Computed values

We ran r²SCAN on the trigonal Co₂Al₂Si(0001) surface [P-3m1] (terminated by Al over Co) and found that its tensile surface stress τ averaged over in-plane directions is 3.0 N/m.

We ran r²SCAN on the rhombohedral Bi₆NbO₁₂(21-34) surface [R-3] (terminated by 4 O over Bi₆NbO₄) and found that its tensile surface stress τ averaged over in-plane directions is -0.5 N/m.

We ran r²SCAN on the orthorhombic ZrMnGe(100) surface [Pnma] (terminated by Zr over Mn) and found that its tensile surface stress τ averaged over in-plane directions is 0.3 N/m.

We ran r²SCAN on the (101) surface of ScNb2Al4 [I4/mmm] (ending in half a plane of Sc over Nb) and found that its tensile surface stress τ averaged over in-plane directions is 0.7 N/m.

When the monoclinic Ti₂GeSi(001) surface [P2₁/m] (terminated by Ge over Ti) is calculated with r²SCAN, the tensile surface stress τ averaged over in-plane directions is 2.6 N/m.

We ran r²SCAN+rVV10 on the (10-1) surface of Bi3AsS6 [P21/m] (ending in S over Bi) and found that its tensile surface stress τ averaged over in-plane directions is 0.0 N/m.

We ran r²SCAN on the monoclinic Ba₈Ni₆N₇(11-1) surface [C2/c] (terminated by Ni (out of BaNi) over a half-occupied layer of Ba, Ba (out of BaNi) and N) and found that its tensile surface stress τ averaged over in-plane directions is 0.6 N/m.

We ran r²SCAN on the monoclinic Ti₅NbC₅(001) surface [C2/m] (terminated by a half-occupied layer of Ti over TiC) and found that its tensile surface stress τ averaged over in-plane directions is 0.8 N/m.

We ran r²SCAN on the tetragonal ScMnAsO(102) surface [P4/nmm] (terminated by MnO over As) and found that its tensile surface stress τ averaged over in-plane directions is 1.6 N/m.

When the (112) surface of YZnSn2 [P4/nmm] (ending in Sn over Y2Zn2Sn2) is calculated with r²SCAN, the tensile surface stress τ averaged over in-plane directions is 1.4 N/m.

We ran r²SCAN on the monoclinic TaCo₂B(011) surface [P2₁/c] (terminated by B over Co) and found that its tensile surface stress τ averaged over in-plane directions is 2.5 N/m.

When the hexagonal Rh₂Al₅(10-10) surface [P6₃/mmc] (terminated by a half-occupied layer of Al over Al) is calculated with r²SCAN, the tensile surface stress τ averaged over in-plane directions is 2.3 N/m.

When the tetragonal Sr₂Ir₃CuGa₄(112) surface [P-4m2] (terminated by IrGa over Sr₂IrCuGa₂) is calculated with r²SCAN, the tensile surface stress τ averaged over in-plane directions is 1.3 N/m.

We ran r²SCAN on the tetragonal VAlAsO(110) surface [P4/nmm] (terminated by a half-occupied layer of AlAs over VO) and found that its tensile surface stress τ averaged over in-plane directions is 1.3 N/m.

When the tetragonal Cd₃BeTe₄(001) surface [I-42m] (terminated by a half-occupied layer of Cd over 2 Te) is calculated with r²SCAN+rVV10, the tensile surface stress τ averaged over in-plane directions is 0.1 N/m.

We ran r²SCAN on the triclinic TiNbSbO₆(001) surface [P-1] (terminated by a half-occupied layer of Sb over 2 O) and found that its tensile surface stress τ averaged over in-plane directions is -0.2 N/m.

We ran r²SCAN+U+rVV10 on the (001) surface of MnC2O4·2H2O [C2/c] (ending in 2 O over CH2) and found that its tensile surface stress τ averaged over in-plane directions is 0.6 N/m.

When the tetragonal Zr₄CuP(001) surface [P4/mcc] (terminated by a half-occupied layer of CuP over 4 Zr) is calculated with r²SCAN, the tensile surface stress τ averaged over in-plane directions is 1.3 N/m.

We ran r²SCAN on the triclinic Bi₃VO₇(001) surface [P-1] (terminated by Bi over O) and found that its tensile surface stress τ averaged over in-plane directions is 0.4 N/m.

We ran r²SCAN+rVV10 on the (101) surface of SrSn2Se3 [Immm] (ending in SnSe over SrSe) and found that its tensile surface stress τ averaged over in-plane directions is 0.0 N/m.

When the trigonal Ba₃Sc₂HfO₉(11-20) surface [P-3m1] (terminated by a half-occupied layer of O over Ba₃Sc₂HfO₃) is calculated with r²SCAN, the tensile surface stress τ averaged over in-plane directions is -0.2 N/m.

We ran r²SCAN on the CuAl2-type Cr₂B(100) surface (terminated by a half-occupied layer of B over Cr) and found that its tensile surface stress τ averaged over in-plane directions is 2.2 N/m.

We ran r²SCAN+U on the (110) surface of TiTaO4 [I41md] (ending in 2 O over TiTa) and found that its tensile surface stress τ averaged over in-plane directions is 0.7 N/m.

We ran r²SCAN on the tetragonal Mn₂RuSn(112) surface [I-4m2] (terminated by Mn₂RuSn over Mn₂RuSn) and found that its tensile surface stress τ averaged over in-plane directions is 2.2 N/m.